DFT results

[HSE] GeS₂ (Fdd2), Se replacing Ge (Se_Ge) (site 1 of 2), substituted fraction x = 1/12: lattice parameter along the a axis = 11.43 Å, lattice constant b = 22.84 Å, lattice parameter c = 7.779 Å, average of the 4 shortest interatomic distances from the doping site = 2.377 Å, volume change per atom = -2.361 %
[HSE] Mo₂Ta₅ (I4/mmm), (1 0 0) surface, t_film = 8.1 Å: calculated electronic band gap = 0.00 eV
[r²SCAN+D3(BJ)] Ni2CuTe2S4 (Cm): volume per atom = 17.5 Å³ per atom
[HSE] Sc2Rh5AlB2 (P4/mbm), neutral Sc vacancy, 40-atom cell: calculated HOMO-LUMO gap = 0.000 eV
[SCAN] Bi₂Pt (P3̄m1), Sb replacing Bi (Sb_Bi), doped with 5.56% antimony: density of states N(E) averaged over approximately E_F ± 0.4 eV = 0.560 states/eV per atom
[optPBE-vdW] Pd₅V₃ (Cmmm), Ti replacing vanadium (Ti_V) (next to 8 Pd and 4 V), substituted fraction x = 1/12: density of states N(E) averaged over approximately E_F ± 0.4 eV = 1.179 states/eV per atom
[r²SCAN] Co₂NiSe₄ (C2/m), (0 1 0) surface, t_film = 3.5 Å: E_vac − E_F = 4.84 eV
[HSE] W₅V₃ (P4/mmm), (1 1 0) surface, t_film = 10.9 Å: E_vac − E_F = 4.99 eV
[HSE] Sn₂Pd₈Pt, slab cut parallel to the (001) plane, ca. 12 Å thick, in the ordered crystal's own setting, outermost Pd sites occupied by Ni: magnetization M = 0.30 Bohr magnetons per atom
[GGA-PBEsol] Na2CoSnO4 (P2/m), Sb substituting for Sn, 1 in 4: total magnetic moment per cell = 11.06 Bohr magnetons, largest local magnetic moment (spin contribution) = 2.419 Bohr magnetons
[optB88-vdW] SnCd₂SiO₆ (R3), neutral antisite Cd on the Sn sublattice (Cd_Sn), simulation box of 40 atoms: total magnetic moment per cell = 1.999 Bohr magnetons, largest local magnetic moment (spin contribution) = 0.222 Bohr magnetons
[HSE] Sc3Ru2Cu (P4/mmm): density of states N(E) averaged over approximately E_F ± 0.4 eV = 0.411 states/eV per atom
[GGA-PBEsol] TiTa (P4/mmm): density of states N(E) averaged over approximately E_F ± 0.2 eV = 1.716 states/eV per atom
[r²SCAN] SnZn₄La₂Ge₃ (P4̄m2), neutral B in an interstitial position (Bᵢ), simulation box of 30 atoms: density of states N(E) averaged over approximately E_F ± 0.4 eV = 0.285 states/eV per atom
[GW (G₀W₀@r²SCAN)] CsCaMnCl6 (C2), I substituting for Cl (site 1 of 3), 1 in 18: calculated HOMO-LUMO gap = 2.946 eV
[HSE] Al₉CoRuMo (R3), Fe replacing Co (Fe_Co), substituted fraction x = 1/4 (remark: doubtful: the cells may be in different spin or electronic states, so their differences needn't come from the stated change): density of states N(E) averaged over approximately E_F ± 0.4 eV = 0.154 states/eV per atom, spin polarization near the Fermi level = -2.51 %, total magnetic moment per cell = 7.572 Bohr magnetons, largest local magnetic moment (spin contribution) = 2.804 Bohr magnetons
[r²SCAN] AlInPSb (R3m), (112̄0) surface, t_film = 10.5 Å: E_surf = 0.31 J/m2
[PET-OMat-S (machine-learned potential)] GaZn₄Ca₅ (P4/mmm): C44 = 28.47 GPa, Hill-averaged Poisson ratio = 0.215, speed of sound (longitudinal, polycrystalline) = 4.196 km/s, polycrystalline transverse sound velocity = 2.527 km/s, Debye temperature (elastic) = 284.5 K
[HSE] RhMoP (Pnma): density of states N(E) averaged over approximately E_F ± 0.4 eV = 0.256 states/eV per atom
[HSE] VRb₂As₂ (Ibam), Nb replacing vanadium (Nb_V), substituted fraction x = 1/6: calculated largest energy gap near the Fermi level = 0.523 eV, calculated HOMO-LUMO gap = 0.523 eV, total magnetic moment per cell = 6 Bohr magnetons, largest local magnetic moment (spin contribution) = 1.919 Bohr magnetons
[r²SCAN+D3(BJ)] Zr3PTe14 (P1), close pair (remark: doubtful: the cells may differ in a second way, such as a distortion that only some of them made, so their differences needn't come from the stated change): E(pair) − E(isolated defects) = -0.367 eV
[HSE] SrBaSi (Pnma), (1 0 0) surface, t_film = 4.2 Å: avg. NN distance r_NN = 3.340 Å, slab thickness between the outermost nuclei = 2.957 Å, min. internuclear distance = 3.305 Å
[GGA-PBEsol] Hf3Fe2In (P4/mmm), (101) surface, 11.7 Å film: density of states N(E) averaged over approximately E_F ± 0.2 eV = 0.882 states/eV per atom
[GGA-PBEsol] hexagonal Y₂O₃ (P3̄m1), Gd replacing Y (Gd_Y), substituted fraction x = 1/18: lattice parameter along the a axis = 3.640 Å, lattice parameter c = 5.789 Å, average of the 7 shortest interatomic distances from the doping site = 2.380 Å, volume change per atom = 0.254 %